Task: estimate the HSE06 result for a (110)-oriented Heusler HfPd2Sn surface in #225 (4.6 Å film).
Answer: electronic density of states near the Fermi level (within about 0.2 eV) 0.433 states/eV per atom

Q: What does r²SCAN give for a (100)-oriented CoNi2Al4 surface in #12 (8.8 Å film)?
A: The electronic density of states near the Fermi level (within about 0.2 eV) is 0.365 states/eV per atom.

Task: estimate the r2SCAN+SOC result for the (11-20) surface of IrCu3Al6 in P3m1 (8.3 Å film).
Answer: electronic density of states near the Fermi level (within about 0.2 eV) 0.257 states/eV per atom

Task: estimate the MS-PBEl result for LaYS2 in #166.
Answer: electronic density of states near the Fermi level (within about 0.2 eV) 0.494 states/eV per atom and Fermi velocity averaged over the Fermi surface 6.403 10⁵ m/s

Q: What does optB86b-vdW give for a (001)-oriented Ni4InSn6 surface in #121 (14.1 Å film)?
A: The electronic density of states near the Fermi level (within about 0.2 eV) is 0.474 states/eV per atom.

Task: estimate the HSE06 result for a (010) film of NbW2Mo (about 9 Å thick (on the ordered crystal's own axes), with Ta for the outermost Mo).
Answer: electronic density of states near the Fermi level (within about 0.2 eV) 0.492 states/eV per atom

Task: estimate the HSE06 result for the (110) surface of MgIrRhAl in F-43m (6.4 Å film) (remark: doubtful).
Answer: electronic density of states near the Fermi level (within about 0.2 eV) 0.465 states/eV per atom

Q: What does r²SCAN give for the (11-20) surface of SrLa2P in R3m (4.1 Å film)?
A: The electronic density of states near the Fermi level (within about 0.2 eV) is 1.568 states/eV per atom.

Task: estimate the r²SCAN result for a (001)-oriented MgZr2N3 surface in #62 (4.8 Å film).
Answer: electronic density of states near the Fermi level (within about 0.2 eV) 0.305 states/eV per atom

Task: estimate the MS-PBEl result for LaNi2BiSb in #129.
Answer: electronic density of states near the Fermi level (within about 0.2 eV) 0.479 states/eV per atom

Q: What does MS1 give for a (010)-oriented UReB4 surface in #65 (9.3 Å film)?
A: The electronic density of states near the Fermi level (within about 0.2 eV) is 0.689 states/eV per atom.

Task: estimate the r²SCAN result for epsilon-Ag3Sn in Pmmn.
Answer: electronic density of states near the Fermi level (within about 0.2 eV) 0.251 states/eV per atom